crystal, symmetry, functional, surface energy per unit area [J/m²]
RaTiO3(10-12) slab, P63/mmc, r²SCAN+rVV10, 1.3